Computed values

a-InGaZnO₄, Ga atom (bonded to 4 O; 3.91 Å from the defect) at an O vacancy (charge +2; the missing O was bonded to 3 In and 1 Ga; nearest metals In at 2.1 Å, Ga at 2.3 Å, In at 2.5 Å, In at 3.0 Å and Ga at 3.3 Å); r²SCAN (remark: not checked against measurements; a learned potential made the glass; includes a lasting rearrangement of the glass; without the cell's charged background, about 0.2 eV higher per unit of positive charge; with the core hole its sign may differ); initial-state Ga 1s binding-energy shift (relative to its element's mean in the defect-free film) -0.21 eV; initial-state Ga 1s binding-energy shift (relative to the same atom without the defect) -0.04 eV